DFT results

We ran r²SCAN on Sn2Ni9W (P4/mmm) and found that its ΔE_f is -0.08 eV atom⁻¹.
We ran r²SCAN on TiNbAlC (P-6m2) and found that its ΔE_f is -0.72 eV atom⁻¹.
When Al6Ru5Ni (Immm) is calculated with r²SCAN, the ΔE_f is -0.74 eV atom⁻¹.
We ran r2SCAN+rVV10 on C12H7BrN2O2S (P-1) and found that its ΔE_f is -0.10 eV atom⁻¹.
We ran r²SCAN on Y2Pd2Pt4P (I4/mmm) and found that its ΔE_f is -0.98 eV atom⁻¹.
We ran r²SCAN on PdMgLi2O4 (P2/m) and found that its ΔE_f is -1.80 eV atom⁻¹.
When GaAuCuTi (F-43m) is calculated with r²SCAN, the ΔE_f is -0.28 eV atom⁻¹.
When Ag2LiIBr2 (Cmc21) is calculated with r2SCAN+rVV10, the ΔE_f is -0.74 eV atom⁻¹.
When AcYRb2O4 (P2/m) is calculated with r²SCAN, the ΔE_f is -2.81 eV atom⁻¹.
We ran r²SCAN on Cu3Er2CsSe5 (Cmcm) and found that its ΔE_f is -1.31 eV atom⁻¹.
When IrRh2Mg8 (C2/m) is calculated with r²SCAN, the ΔE_f is -0.34 eV atom⁻¹.
We ran r²SCAN on ZrRhZn2 (Pmmn) and found that its ΔE_f is -0.55 eV atom⁻¹.
When half-Heusler BiCuMg is calculated with r²SCAN, the ΔE_f is -0.15 eV atom⁻¹.
When PdFe2Ba3O9 (P-3m1) is calculated with r2SCAN+U, the ΔE_f is -1.98 eV atom⁻¹.
We ran r²SCAN on SnIn2Rb2O6 (C2/m) and found that its ΔE_f is -1.82 eV atom⁻¹.
We ran r²SCAN on GaY3Si3 (Imm2) and found that its ΔE_f is -0.81 eV atom⁻¹.
When PdCeGe (P63/mmc) is calculated with r²SCAN, the ΔE_f is -0.95 eV atom⁻¹.
When Sn2CdO2Br2 (C2/m) is calculated with r2SCAN+rVV10, the ΔE_f is -1.22 eV atom⁻¹.
When YScMgAg (F-43m) is calculated with r²SCAN, the ΔE_f is -0.12 eV atom⁻¹.
When Bi5Ba3 (Fdd2) is calculated with r2SCAN+rVV10, the ΔE_f is -0.90 eV atom⁻¹.
We ran r²SCAN on Zr5Sc7 (Cm) and found that its ΔE_f is 0.06 eV atom⁻¹.
We ran r²SCAN on Al3Pd12Hf (P4/mmm) and found that its ΔE_f is -0.68 eV atom⁻¹.
We ran r²SCAN on In2MgP2 (P63/mmc) and found that its ΔE_f is -0.42 eV atom⁻¹.
We ran r²SCAN on SnPd2BaS4 (I-42m) and found that its ΔE_f is -0.90 eV atom⁻¹.